{"formula": "a Si dangling bond (backed by three O) near the interface of nitrided SiO2 on Si(001)", "case": "5.9 Å into the amorphous SiO2 from interface 1", "xc": "HSE06", "remark": "one site in one model; this method missed its lab check", "+1/0 trap level above the silicon valence band edge [eV]": 0.18, "E_C − E_t (+1/0, Si) [eV]": 0.95, "+1/0 trap level above the valence band edge of amorphous SiO2 [eV]": 3.96, "trap level (+1/0) below E_C of a-SiO2 [eV]": 3.51}